First-principles data

the BaCaAu2As2 (11-20) surface in No. 164 (4.5 Å slab) was studied in HSEsol+SOC, where its conduction band minimum below the vacuum level equals 2.77 eV. Within AM05, the BaCuAs (0 0 1) surface in No. 198 (13.2 Å slab) is found to have a conduction band minimum below the vacuum level of 1.65 eV. Within DFT-r2SCAN, the CdIn4As4Se (11-20) surface in No. 160 (4.3 Å slab) is found to have a conduction band minimum below the vacuum level of 3.53 eV. A thin film exposing the (10-11) face of AlP3 (thickness ~10 Å, In replacing the outermost Al atoms) was studied in DFT-PBEsol, where its conduction band minimum below the vacuum level equals 3.94 eV. Within TPSS, the Cs2MgCl4 (0 0 1) surface in No. 139 (8.4 Å slab) is found to have a conduction band minimum below the vacuum level of 0.81 eV. The (100) surface of Cu2SiS3 in Cmc21 (16.2 Å film) was studied in DFT (LDA), where its conduction band minimum below the vacuum level equals 3.79 eV. A sheet of SnSSe was studied in HSE12, where its conduction band minimum below the vacuum level equals 4.98 eV. the CaC2-type BaO2 (1 0 0) surface (3.8 Å slab) was studied in HSE12, where its conduction band minimum below the vacuum level equals 1.13 eV. Within HSEsol, the MgCdHg3S5 (11-20) surface in No. 160 (8.3 Å slab) is found to have a conduction band minimum below the vacuum level of 4.35 eV. The (100) surface of Li2BaAs2 in I4/mmm (6.7 Å film) was studied in HSE03, where its conduction band minimum below the vacuum level equals 2.35 eV. Within DFT-r2SCAN, the KNaC2 (0 1 0) surface in No. 62 (8.2 Å slab) is found to have a conduction band minimum below the vacuum level of 0.85 eV. Within DFT-HSE06, the NaPSe3 (0 1 0) surface in No. 12 (11.5 Å slab) is found to have a conduction band minimum below the vacuum level of 2.96 eV. the InAlSbAs (11-20) surface in No. 156 (17.3 Å slab) was studied in DFT-PBEsol, where its conduction band minimum below the vacuum level equals 4.27 eV. Experimentally, AlSb (zincblende, F-43m) has an electron affinity of 3.65 eV. the AlSb (1 0 1) surface in No. 136 (11.3 Å slab) was studied in r2SCAN+D3(BJ), where its conduction band minimum below the vacuum level equals 3.99 eV. Within HSE06+D3, a free-standing 2D crystal of BiNO4 in No. 39 (N = 2 layers) is found to have a conduction band minimum below the vacuum level of 4.98 eV. Fe incorporated on the Pt sublattice (Fe_Pt) in a sheet of PtS2 (dopant: Fe, 8.33%) was studied in DFT-HSE06 (remark: doubtful), where its conduction band minimum below the vacuum level equals 5.00 eV. Within N12, the AgCuAl2Te4 (1 0 0) surface in No. 121 (9.1 Å slab) is found to have a conduction band minimum below the vacuum level of 4.04 eV. A free-standing 2D crystal of MnPdO4 in No. 12 (N = 2 layers) was studied in DFT-HSE06 (remark: not the ground state), where its conduction band minimum below the vacuum level equals 6.20 eV. Within optPBE-vdW, the (11-20) surface of MgCd2Zn2Se5 in R3m (4.1 Å film) is found to have a conduction band minimum below the vacuum level of 3.87 eV. the Bi3AsSe3 (0 1 0) surface in No. 11 (10.5 Å slab) was studied in DFT-HSE06, where its conduction band minimum below the vacuum level equals 4.52 eV. the AgSnInSe3 (1 1 0) surface in No. 63 (11.3 Å slab) was studied in r2SCAN+rVV10, where its conduction band minimum below the vacuum level equals 4.82 eV. A free-standing 2D crystal of WSTe in No. 51 (N = 2 layers) was studied in TASK, where its conduction band minimum below the vacuum level equals 3.41 eV. Within DFT (LDA), the PtGaS (1 0 0) surface in No. 4 (11.0 Å slab) is found to have a conduction band minimum below the vacuum level of 5.26 eV. Within DFT-PBEsol, the (11-20) surface of Rb2LiIrH6 in P-3m1 (8.9 Å film) is found to have a conduction band minimum below the vacuum level of 2.03 eV.